Relaxed structures from a DFT study of CH3CH(CH3)OH adsorbed on Rh(111) precovered with 1.3 hfac per nm²

They can include metastable forms and reference structures, such as a clean host or a free molecule. Learned potentials proposed many of the starting structures, and made any amorphous part.

A slab (C13F12H10O5Rh100), relaxed in rev-vdW-DF2 with the first 50 atoms held:
140
Lattice="13.4753 0 0 -6.7377 11.67 0 0 0 25" pbc="T T F"
Rh 0 1.556 6
Rh 2.695 1.556 6
Rh 5.39 1.556 6
Rh 8.085 1.556 6
Rh 10.78 1.556 6
Rh -1.347 3.89 6
Rh 1.348 3.89 6
Rh 4.043 3.89 6
Rh 6.738 3.89 6
Rh 9.433 3.89 6
Rh -2.695 6.224 6
Rh 0 6.224 6
Rh 2.695 6.224 6
Rh 5.39 6.224 6
Rh 8.085 6.224 6
Rh -4.043 8.558 6
Rh -1.347 8.558 6
Rh 1.348 8.558 6
Rh 4.043 8.558 6
Rh 6.738 8.558 6
Rh -5.39 10.892 6
Rh -2.695 10.892 6
Rh 0 10.892 6
Rh 2.695 10.892 6
Rh 5.39 10.892 6
Rh 1.348 0.778 8.2
Rh 4.043 0.778 8.2
Rh 6.738 0.778 8.2
Rh 9.433 0.778 8.2
Rh 12.128 0.778 8.2
Rh 0 3.112 8.2
Rh 2.695 3.112 8.2
Rh 5.39 3.112 8.2
Rh 8.085 3.112 8.2
Rh 10.78 3.112 8.2
Rh -1.347 5.446 8.2
Rh 1.348 5.446 8.2
Rh 4.043 5.446 8.2
Rh 6.738 5.446 8.2
Rh 9.433 5.446 8.2
Rh -2.695 7.78 8.2
Rh 0 7.78 8.2
Rh 2.695 7.78 8.2
Rh 5.39 7.78 8.2
Rh 8.085 7.78 8.2
Rh -4.043 10.114 8.2
Rh -1.347 10.114 8.2
Rh 1.348 10.114 8.2
Rh 4.043 10.114 8.2
Rh 6.738 10.114 8.2
Rh 0.001 4.671 10.345
Rh 4.042 7.002 10.345
Rh 6.739 7.006 10.35
Rh 8.084 0.003 10.356
Rh 10.787 0.011 10.367
Rh -1.347 2.336 10.364
Rh 1.346 2.32 10.357
Rh 4.038 2.327 10.357
Rh 6.744 2.33 10.356
Rh 9.464 2.328 10.39
Rh 2.666 4.649 10.396
Rh -2.678 4.691 10.425
Rh 5.385 4.662 10.351
Rh 8.099 4.665 10.357
Rh -4.043 7.012 10.376
Rh -1.364 7.019 10.395
Rh 1.347 7.012 10.36
Rh -5.381 9.332 10.374
Rh -2.705 9.336 10.367
Rh -0.002 9.335 10.358
Rh 2.691 9.34 10.372
Rh 5.392 9.359 10.38
Rh -4.042 11.658 10.362
Rh -1.363 11.66 10.37
Rh 6.729 11.662 10.378
Rh 2.737 1.541 12.524
Rh 5.399 1.565 12.527
Rh 8.082 1.58 12.525
Rh 4.04 3.886 12.525
Rh 6.725 3.881 12.52
Rh 9.425 3.9 12.525
Rh -1.337 3.967 12.546
Rh 0.022 6.243 12.501
Rh 2.717 6.22 12.517
Rh 5.383 6.212 12.515
Rh 8.04 6.196 12.512
Rh 4.059 8.542 12.511
Rh 6.717 8.544 12.517
Rh -1.285 8.582 12.504
Rh -5.386 10.904 12.513
Rh 0.029 10.927 12.505
Rh 2.687 10.904 12.508
Rh 0.045 1.539 12.557
Rh 1.342 3.888 12.602
Rh -2.71 6.268 12.626
Rh 1.398 8.556 12.579
Rh 5.394 10.89 12.592
Rh 10.794 1.573 12.749
Rh -4.11 8.566 12.694
Rh -2.666 10.882 12.681
O -0.098 3.62 14.252
C -0.307 2.256 14.468
O -1.209 9.176 14.456
O -2.874 6.878 14.602
C -2.304 9.966 14.606
O 5.036 11.191 14.582
C 11.71 1.975 14.663
C -3.794 7.823 14.719
O 1.324 8.569 14.722
C -3.602 9.265 14.682
C 11.133 0.664 14.764
H -0.063 6.263 14.86
H 2.381 6.823 14.904
H 0.396 8.87 14.93
H -4.411 9.853 15.128
H 11.159 2.787 15.153
F 8.042 6.131 15.236
F 2.403 11.13 15.336
F 5.811 0.038 15.508
F 1.874 2.264 15.451
C 1.669 7.395 15.539
F 7.429 8.212 15.545
C 0.616 1.783 15.601
C 8.491 7.368 15.587
F 0.692 0.44 15.701
C 9.913 0.519 15.687
F 9.123 1.617 15.708
C -2.062 10.997 15.715
C 0.435 6.561 15.807
F 3.653 0.193 15.855
H 0.7 5.634 16.336
H -0.306 7.117 16.403
H 3.256 8.496 16.514
F 0.158 2.249 16.796
C 2.383 7.885 16.784
F 8.889 7.287 16.877
F -1.907 10.355 16.909
F 10.335 0.297 16.956
H 2.724 7.027 17.381
H 1.707 8.493 17.405

A slab (C13F12H10O5Rh100), relaxed in rev-vdW-DF2 with the first 50 atoms held:
140
Lattice="13.4753 0 0 -6.7377 11.67 0 0 0 25" pbc="T T F"
Rh 0 1.556 6
Rh 2.695 1.556 6
Rh 5.39 1.556 6
Rh 8.085 1.556 6
Rh 10.78 1.556 6
Rh -1.347 3.89 6
Rh 1.348 3.89 6
Rh 4.043 3.89 6
Rh 6.738 3.89 6
Rh 9.433 3.89 6
Rh -2.695 6.224 6
Rh 0 6.224 6
Rh 2.695 6.224 6
Rh 5.39 6.224 6
Rh 8.085 6.224 6
Rh -4.043 8.558 6
Rh -1.347 8.558 6
Rh 1.348 8.558 6
Rh 4.043 8.558 6
Rh 6.738 8.558 6
Rh -5.39 10.892 6
Rh -2.695 10.892 6
Rh 0 10.892 6
Rh 2.695 10.892 6
Rh 5.39 10.892 6
Rh 1.348 0.778 8.2
Rh 4.043 0.778 8.2
Rh 6.738 0.778 8.2
Rh 9.433 0.778 8.2
Rh 12.128 0.778 8.2
Rh 0 3.112 8.2
Rh 2.695 3.112 8.2
Rh 5.39 3.112 8.2
Rh 8.085 3.112 8.2
Rh 10.78 3.112 8.2
Rh -1.347 5.446 8.2
Rh 1.348 5.446 8.2
Rh 4.043 5.446 8.2
Rh 6.738 5.446 8.2
Rh 9.433 5.446 8.2
Rh -2.695 7.78 8.2
Rh 0 7.78 8.2
Rh 2.695 7.78 8.2
Rh 5.39 7.78 8.2
Rh 8.085 7.78 8.2
Rh -4.043 10.114 8.2
Rh -1.347 10.114 8.2
Rh 1.348 10.114 8.2
Rh 4.043 10.114 8.2
Rh 6.738 10.114 8.2
Rh 1.348 2.33 10.344
Rh -0.008 4.668 10.35
Rh 2.695 4.673 10.345
Rh 5.397 4.67 10.348
Rh -1.354 6.996 10.35
Rh -2.702 9.33 10.346
Rh 5.389 0.001 10.35
Rh 8.095 0.009 10.372
Rh -1.335 2.317 10.388
Rh 4.015 2.322 10.391
Rh 6.75 2.329 10.374
Rh 9.436 2.337 10.4
Rh 8.087 4.673 10.368
Rh 10.761 4.654 10.369
Rh 1.343 7.007 10.351
Rh 4.056 7.01 10.356
Rh 6.763 7.001 10.423
Rh 9.429 6.995 10.364
Rh -0.031 9.327 10.396
Rh 2.694 9.341 10.352
Rh 5.403 9.338 10.376
Rh 8.08 9.31 10.401
Rh -4.048 11.663 10.352
Rh 4.068 11.654 10.389
Rh 6.739 11.659 10.363
Rh 5.365 1.574 12.514
Rh 10.797 1.555 12.518
Rh -1.341 3.912 12.517
Rh 4.033 3.916 12.519
Rh 6.695 3.892 12.505
Rh 1.356 3.952 12.508
Rh 0.024 6.232 12.513
Rh 2.701 6.24 12.519
Rh 5.367 6.218 12.524
Rh -4.023 8.629 12.538
Rh 1.337 8.558 12.518
Rh 4.008 8.555 12.518
Rh -2.669 10.938 12.504
Rh 0.002 10.895 12.53
Rh 2.695 10.885 12.516
Rh 8.061 1.538 12.612
Rh 0.003 1.649 12.551
Rh 2.674 1.589 12.597
Rh 9.435 3.893 12.578
Rh -2.654 6.204 12.55
Rh -1.367 8.565 12.601
Rh 6.74 8.567 12.575
Rh -5.357 10.902 12.552
Rh 8.098 6.213 12.755
Rh 5.404 10.912 12.772
O 1.261 1.322 14.244
O -2.775 8.278 14.252
C -2.993 6.914 14.467
C -5.672 11.624 14.471
O 9.068 4.175 14.606
O 6.464 8.881 14.568
H -0.183 11.096 14.65
C 9.022 6.637 14.66
C 6.348 11.327 14.676
O 8.259 1.599 14.768
C 8.42 5.337 14.755
C 5.791 10.006 14.76
H 8.479 2.562 14.929
H 8.459 7.462 15.117
H 12.526 0.459 15.175
F -3.434 11.467 15.347
F 6.455 4.118 15.388
F -0.787 6.85 15.41
F 3.835 8.746 15.355
H 6.338 1.687 15.587
C -2.063 6.423 15.589
C -4.74 11.182 15.611
C 0.328 11.33 15.615
F -2.032 5.08 15.704
C 7.208 5.218 15.687
F 6.394 6.284 15.67
C 4.597 9.814 15.703
H 1.272 10.771 15.665
C 7.284 1.147 15.774
F 3.782 10.899 15.758
F -4.822 9.868 15.886
H -0.355 10.963 16.396
F 1.679 0.183 16.75
F -2.48 6.921 16.785
F 7.641 5.051 16.965
F 5.047 9.586 16.96
C 7.845 1.5 17.142
H 8.05 2.576 17.228
H 8.776 0.945 17.327
H 7.116 1.234 17.921

A slab (C13F12H10O5Rh100), relaxed in rev-vdW-DF2 with the first 50 atoms held:
140
Lattice="13.4753 0 0 -6.7377 11.67 0 0 0 25" pbc="T T F"
Rh 0 1.556 6
Rh 2.695 1.556 6
Rh 5.39 1.556 6
Rh 8.085 1.556 6
Rh 10.78 1.556 6
Rh -1.347 3.89 6
Rh 1.348 3.89 6
Rh 4.043 3.89 6
Rh 6.738 3.89 6
Rh 9.433 3.89 6
Rh -2.695 6.224 6
Rh 0 6.224 6
Rh 2.695 6.224 6
Rh 5.39 6.224 6
Rh 8.085 6.224 6
Rh -4.043 8.558 6
Rh -1.347 8.558 6
Rh 1.348 8.558 6
Rh 4.043 8.558 6
Rh 6.738 8.558 6
Rh -5.39 10.892 6
Rh -2.695 10.892 6
Rh 0 10.892 6
Rh 2.695 10.892 6
Rh 5.39 10.892 6
Rh 1.348 0.778 8.2
Rh 4.043 0.778 8.2
Rh 6.738 0.778 8.2
Rh 9.433 0.778 8.2
Rh 12.128 0.778 8.2
Rh 0 3.112 8.2
Rh 2.695 3.112 8.2
Rh 5.39 3.112 8.2
Rh 8.085 3.112 8.2
Rh 10.78 3.112 8.2
Rh -1.347 5.446 8.2
Rh 1.348 5.446 8.2
Rh 4.043 5.446 8.2
Rh 6.738 5.446 8.2
Rh 9.433 5.446 8.2
Rh -2.695 7.78 8.2
Rh 0 7.78 8.2
Rh 2.695 7.78 8.2
Rh 5.39 7.78 8.2
Rh 8.085 7.78 8.2
Rh -4.043 10.114 8.2
Rh -1.347 10.114 8.2
Rh 1.348 10.114 8.2
Rh 4.043 10.114 8.2
Rh 6.738 10.114 8.2
Rh 5.39 0 10.34
Rh 10.782 0.007 10.345
Rh -2.689 9.329 10.337
Rh 2.671 -0.001 10.387
Rh 8.088 0.011 10.371
Rh 13.473 0 10.359
Rh -1.338 2.324 10.377
Rh 1.331 2.326 10.377
Rh 4.016 2.317 10.392
Rh 6.748 2.333 10.374
Rh 9.433 2.346 10.399
Rh -0.005 4.66 10.357
Rh 2.69 4.663 10.353
Rh 5.394 4.67 10.354
Rh 8.086 4.676 10.369
Rh 10.763 4.652 10.377
Rh -1.351 6.99 10.353
Rh 1.344 6.999 10.354
Rh 4.053 7.005 10.357
Rh 6.762 7.015 10.437
Rh 9.434 6.987 10.358
Rh -5.377 9.326 10.385
Rh -0.025 9.32 10.393
Rh 2.692 9.336 10.351
Rh 5.398 9.341 10.368
Rh 5.391 1.559 12.517
Rh 10.776 1.55 12.504
Rh -1.335 3.892 12.525
Rh 1.352 3.921 12.522
Rh 4.033 3.898 12.519
Rh 6.697 3.893 12.505
Rh 0.031 6.218 12.519
Rh 2.705 6.226 12.526
Rh 5.371 6.231 12.533
Rh 4.015 8.544 12.52
Rh -3.997 8.593 12.51
Rh 1.345 8.552 12.524
Rh -5.329 10.854 12.52
Rh -2.646 10.921 12.495
Rh 0.007 10.886 12.518
Rh 2.698 10.873 12.511
Rh 2.696 1.542 12.602
Rh 8.07 1.537 12.607
Rh 9.433 3.901 12.581
Rh -2.646 6.195 12.566
Rh -1.345 8.562 12.602
Rh 6.757 8.577 12.582
Rh 5.348 10.88 12.591
Rh -0.028 1.571 12.716
Rh 8.095 6.223 12.76
O -2.788 8.298 14.235
O 7.254 9.977 14.29
O 2.065 0.899 14.486
C -3 6.934 14.472
C 6.169 10.787 14.514
O 9.052 4.201 14.608
C 13.086 0.58 14.656
C 0.831 1.362 14.689
O 8.365 1.66 14.719
C 9.013 6.662 14.664
C 8.409 5.364 14.76
H 5.844 0.731 14.928
H 8.469 2.623 14.967
H 12.237 1.061 15.149
H 8.461 7.491 15.126
F 1.679 3.542 15.28
F 6.409 4.185 15.357
F -0.784 6.756 15.392
F 4.966 8.894 15.385
H 1.376 11.473 15.495
C 0.804 2.567 15.645
C -2.095 6.484 15.627
C 5.258 10.195 15.6
F -0.418 3.135 15.749
C 7.199 5.246 15.691
F 6.422 6.345 15.716
F 4.081 10.87 15.704
C 7.831 0.826 15.8
C 6.321 0.935 15.906
F -2.204 5.17 15.89
H 6.008 1.931 16.248
H 5.94 0.184 16.615
F -2.435 7.155 16.763
F 5.865 10.27 16.813
F 1.17 2.158 16.884
H 9.639 1.141 16.961
F 7.629 5.017 16.96
C 8.55 1.218 17.079
H 8.294 2.25 17.367
H 8.242 0.553 17.898
